First-principles data

Within r2SCAN, a substitutional manganese impurity at the molybdenum site (MnMo) in cubic perovskite MoBaO3 in Pm-3m, no. 221 (1 out of 8) is found to have an electronic density of states near the Fermi level (within about 0.4 eV) of 0.353 states/eV per atom, a net magnetic moment of the simulation cell (spin only) of 7.221 Bohr magnetons and a maximum site-projected spin moment of 4.244 Bohr magnetons.

Within rev-vdW-DF2, a neutral titanium vacancy defect (VTi) in Cu4TiMg in F-43m, no. 216 (24-atom host supercell, chemical potentials taken from the elemental phases) (remark: doubtful: it includes the strain energy of another functional's geometry) is found to have a formation enthalpy of 1.0 eV.

A (11-20)-oriented surface of Co2ZrP2 in P-3m1, no. 164 (5.4-Å-thick slab) was studied in PBEsol, where its electronic density of states near the Fermi level (within about 0.2 eV) equals 0.923 states/eV per atom.

Within r2SCAN, a neutral Se vacancy in CsCuSe in Cmcm (36-atom cell, from the pure elements) is found to have a formation enthalpy of 3.7 eV.

Within LDA, the (110) surface of SrZrPd2 in P4/mmm (7.2 Å film) (remark: doubtful: it includes the strain energy of another functional's geometry) is found to have a surface energy σ of 1.2 J/m².

Within HSE06, the (100) surface of HfTi4C5 in C2/m (8.9 Å film) is found to have a calculated bandgap of 0.0 eV.

Within HSE06, Y2SSe2 in Cmcm, no. 63 is found to have a calculated largest gap near E_F of 1.304 eV and a calculated gap between the highest occupied and lowest unoccupied levels of 1.304 eV.

In2AgNaTe4 in I-42m, no. 121 was studied in PET-OMat-S (machine-learned potential), where its G_Hill equals 8.98 GPa, its Young's modulus E in the Hill approximation equals 24.36 GPa, its elastic stiffness coefficient c11 equals 35.09 GPa, its elastic stiffness coefficient c12 equals 25.23 GPa, its elastic stiffness coefficient c13 equals 23.55 GPa and its elastic stiffness coefficient c33 equals 39.33 GPa.

Within HSE06, a neutral silicon antisite on the scandium site (SiSc) in V-phase AlSc2Si2 (30-atom host supercell, chemical potentials taken from the elemental phases) (remark: doubtful: it includes the strain energy of another functional's geometry) is found to have a formation enthalpy of 4.0 eV.

Rh3W in P63/mmc, no. 194 was studied in TM, where its electronic density of states near the Fermi level (within about 0.4 eV) equals 0.710 states/eV per atom.

A substitutional gold impurity at the ruthenium site (AuRu) in Ru12W in Im-3, no. 204 (1 out of 24) was studied in HISS, where its electronic density of states near the Fermi level (within about 0.4 eV) equals 0.758 states/eV per atom.

A (010)-oriented surface of MoWLa2C3 in Cm, no. 8 (8.5-Å-thick slab) was studied in BEEF-vdW, where its vacuum work function equals 3.2 eV.

Within r2SCAN, Cd substituting for Zr in orthorhombic CaZrO3 in Pnma (1 in 8) is found to have a calculated largest gap near E_F of 3.672 eV and a calculated gap between the highest occupied and lowest unoccupied levels of 0.197 eV.

Within PBEsol, a (010)-oriented surface of PtRh3Mn in P21/m, no. 11 (5.7-Å-thick slab) (remark: not the ground state) is found to have a surface energy σ of 2.6 J/m².

Within r2SCAN+D3(BJ), Hf6Te7Se5 in Pm, no. 6 is found to have a formation energy from the elements of -1.2 eV/atom.

Within PBEsol, a substitutional selenium impurity at the oxygen site (SeO) (site 1 of 2) in Nb4O5 in P42/nmc, no. 137 (1 out of 20) is found to have an electronic density of states near the Fermi level (within about 0.4 eV) of 0.324 states/eV per atom.